Calculated properties

When SiO2 (amorphous) is measured, the mean surface energy is 0.259 J/m² (296 K, surface in air, HF solution calorimetry). PET-OMat-S (machine-learned potential) predicts that the (100) surface of SiO2 (space group I41/amd) (3.5 Å film) has a surface energy γ of 0.78 J/m2. DFT (PBEsol) gives a (110)-oriented AlCoFe$_{2}$ surface (space group P4/mmm) (d$_{slab}$ = 5.7 Å) a surface energy γ of 2.36 J/m2. DFT (PBE) gives a (10-10)-oriented COTi$_{2}$ surface (space group R-3m) (d$_{slab}$ = 5.2 Å) (remark: doubtful: it includes the strain energy of another functional's geometry) a surface energy γ of 3.00 J/m2. DFT (PBEsol) gives a (010)-oriented Ru$_{2}$Si$_{3}$WZr$_{3}$ surface (space group Amm2) (d$_{slab}$ = 5.9 Å) a surface energy γ of 2.75 J/m2. PET-OMAD-S (machine-learned potential) predicts that a (001)-oriented CaSiSr surface (space group Pnma) (d$_{slab}$ = 9.1 Å) has a surface energy γ of 0.60 J/m2. DFT (PBEsol) gives a (11-20)-oriented BaGa$_{4}$Sn surface (space group P3m1) (d$_{slab}$ = 7.1 Å) a surface energy γ of 0.54 J/m2. PBE+D3(BJ) gives the (11-20) surface of In2NP (space group P3m1) (3.8 Å film) (remark: doubtful: it includes the strain energy of another functional's geometry) a surface energy γ of 0.63 J/m2. PET-OMat-S (machine-learned potential) gives a (11-20)-oriented AuCuSn$_{2}$ surface (space group P-3m1) (d$_{slab}$ = 4.2 Å) a surface energy γ of 0.64 J/m2. PET-OMAD-S (machine-learned potential) gives the (10-10) surface plane of HgS (mercury(II) sulfide) (space group P6$_{3}$mc) (d$_{slab}$ = 10.8 Å) a surface energy γ of 0.31 J/m2. MACE-MPA-0 (machine-learned potential) gives the (001) surface of MoCr2Ge6 (space group C222) (20.0 Å film) a surface energy γ of 0.77 J/m2. MACE-MPA-0 (machine-learned potential) gives a (0001)-oriented Ag$_{3}$Cd surface (space group P6$_{3}$/mmc) (d$_{slab}$ = 4.8 Å) a surface energy γ of 0.62 J/m2. PET-OMat-S (machine-learned potential) predicts that the (10-10) surface of Hf2TiCN2 (space group P-3m1) (8.3 Å film) has a surface energy γ of 2.57 J/m2. PET-OMAD-S (machine-learned potential) predicts that the (100) surface of Mg2SnSiN4 (space group I-4) (4.7 Å film) has a surface energy γ of 1.56 J/m2. As measured, ZrO2 (tetragonal, P42/nmc) has a mean surface energy of 0.9 J/m² (nanostructure, surface enthalpy, nanocrystalline samples, area from XRD crystallite size, oxide melt solution calorimetry). DFT (PBEsol) gives the (100) surface of ZrO2 (space group P42/nmc) (10.8 Å film) a surface energy γ of 1.18 J/m2. DFT-LDA gives a (001)-oriented CrB-type nickel monoboride surface (d$_{slab}$ = 7.5 Å) (remark: doubtful: it includes the strain energy of another functional's geometry) a surface energy γ of 3.04 J/m2. PET-MAD-S 1.6 (machine-learned potential) predicts that the (110) surface of HfZrN2 (space group P4/mmm) (9.1 Å film) has a surface energy γ of 1.39 J/m2. DFT (PBE) predicts that the (100) surface of β-Ga2O3 (space group C2/m) (17.9 Å film) (remark: doubtful: it includes the strain energy of another functional's geometry) has a surface energy γ of 0.39 J/m2. In the lab, In (I4/mmm) shows a mean surface energy of 0.63 J/m² (generally measured just below the melting point). PBE+D3(BJ) predicts that a (001)-oriented body-centered tetragonal indium metal surface (d$_{slab}$ = 6.5 Å) (remark: doubtful: it includes the strain energy of another functional's geometry) has a surface energy γ of 0.60 J/m2. r2SCAN meta-GGA predicts that the (010) surface of PtNiSi2 (space group Pmc21) (5.9 Å film) has a surface energy γ of 2.16 J/m2. r2SCAN meta-GGA gives a (010)-oriented orthorhombic platinum monosilicide surface (space group Pnma) (d$_{slab}$ = 7.2 Å) a surface energy γ of 1.58 J/m2. PET-OMAD-S (machine-learned potential) gives a (100)-oriented Mo$_{5}$W$_{2}$ surface (space group C2/m) (d$_{slab}$ = 9.4 Å) a surface energy γ of 3.52 J/m2. DFT (PBEsol) predicts that the (110) surface plane of MgCrO$_{4}$ (magnesium chromate(VI)) (space group I4$_{1}$/amd) (d$_{slab}$ = 9.4 Å) (remark: doubtful) has a surface energy γ of 0.60 J/m2. DFT (PBEsol) gives a (111)-oriented NiTi$_{2}$ surface (space group Fm-3m) (d$_{slab}$ = 16.9 Å) (remark: doubtful: it includes the strain energy of another functional's geometry) a surface energy γ of 1.63 J/m2. PET-OMAD-S (machine-learned potential) predicts that a (001)-oriented Ag$_{2}$HgSr surface (space group Cmcm) (d$_{slab}$ = 15.1 Å) has a surface energy γ of 0.74 J/m2.